Calculations on RbScO2 [P63/mmc] (-1% uniaxial strain along [1-100]) with PET-OMAD-S (machine-learned potential) (remark: without LO-TO splitting) yield a top zone-centre optical mode of 598 cm^-1.
Calculations on Mg5ZnO6 [P-3m1] (at 10 GPa) with GGA-PBEsol (remark: without LO-TO splitting) yield a top zone-centre optical mode of 717 cm^-1.
With MACE-MPA-0 (machine-learned potential), we obtain for Mn2HgSeTe2 [Cm] (remark: not the ground state; without LO-TO splitting) a top zone-centre optical mode of 191 cm^-1.
With PET-MAD-S 1.6 (machine-learned potential), we obtain for CsPbBiI6 [P312] (remark: without LO-TO splitting) a top zone-centre optical mode of 121 cm^-1.
With LDA, we obtain for CsNaCl2 [P4/nmm] (remark: without LO-TO splitting) a top zone-centre optical mode of 265 cm^-1.
Calculations on Cs2Na2HgSb2 [R-3m] (on the lattice of Cs2Na2HgAs2) with GGA-PBEsol (remark: without LO-TO splitting) yield a top zone-centre optical mode of 224 cm^-1.
Calculations on Cs2MoF5 [P4/mmm] with HISS (remark: not the ground state; without LO-TO splitting) yield a top zone-centre optical mode of 518 cm^-1.
Calculations on Y2FeZnC [P4/mmm] (+2.4% uniaxial strain along [110]) with PET-OMat-S (machine-learned potential) (remark: without LO-TO splitting) yield a top zone-centre optical mode of 724 cm^-1.
With MACE-MPA-0 (machine-learned potential), we obtain for Zr2As2O [C2/m] (remark: without LO-TO splitting) a top zone-centre optical mode of 490 cm^-1.
With PET-MAD-S 1.6+D3(BJ) (machine-learned potential), we obtain for Al2TeS4 [C2/m] (remark: without LO-TO splitting) a top zone-centre optical mode of 541 cm^-1.
Calculations on LaInSe2 [R3m] (on the lattice of YInSe2) with GGA-PBEsol (remark: without LO-TO splitting) yield a top zone-centre optical mode of 170 cm^-1.
With GGA-PBEsol, we obtain for CdPbTe2 [R3m] (remark: without LO-TO splitting) a top zone-centre optical mode of 151 cm^-1.
With EAM (force field), we obtain for Ni2CuMg3 [P-3m1] (remark: without LO-TO splitting) a top zone-centre optical mode of 301 cm^-1.
With MACE-MPA-0 (machine-learned potential), we obtain for B3N2P [Imm2] (+3.6% biaxial strain in the (100) plane, other dimensions held) (remark: without LO-TO splitting) a top zone-centre optical mode of 693 cm^-1.
Calculations on BaInGa3 [I-4m2] (+2% biaxial strain in the (001) plane) with r²SCAN (remark: without LO-TO splitting) yield a top zone-centre optical mode of 194 cm^-1.
Calculations on SrTiPt2Ga [I-4m2] (-1.5% biaxial strain in the (001) plane) with PET-OMAD-S (machine-learned potential) (remark: without LO-TO splitting) yield a top zone-centre optical mode of 249 cm^-1.